Formula; Method; Remark; E_TS − E_IS, with the adsorbed reactant as initial state [eV]
the reaction CHCCHC* → 2 CHC* on Ru(10-15); rev-vdW-DF2; this method missed its lab check; 0.98